We ran PBEsol on r²SCAN+rVV10 geometries on a free-standing (101) film of 8 cation layers cut from polar orthorhombic (Pca21) ZrO2 (polar axis c, with 2 H2O taken up on each face and 1 × (H⁺ taken off on the positive face and H⁺ added on the negative face) per 37 Å² cell) (remark: not checked against measurements; the bare film is only metastable) and found that its change in total energy per cell when the adsorbate-free film takes up H2O (negative if stabilizing) is -7.363 eV. When a freestanding Hf0.5Zr0.5O2 membrane with (101) faces and 5 cation layers, derived from the tetragonal P42/nmc polymorph (3.6 × 3.6 × 5.2 Å cell setting, Hf/Zr ordered in alternate layers, 4 excess O bound as peroxide per 45 Å² of each surface) is calculated with LDA on r²SCAN+rVV10 geometries (remark: not checked against measurements; the bare film is only metastable; it may have no barrier to the lower form; only metastable), the adsorption energy per O atom as peroxide, relative to the bare film and O2 (negative if favorable) is 0.090 eV. When a free-standing (100) film of 6 cation layers cut from polar orthorhombic (Pca21) HfO2 (polar axis c, with 1 HF taken up on each face per 25 Å² cell) is calculated with one-shot HSE06 on r²SCAN+rVV10 orbitals and geometries (remark: not checked against measurements; the bare film is only metastable), the E_ads per HF on the clean slab (negative if exothermic) is -2.222 eV.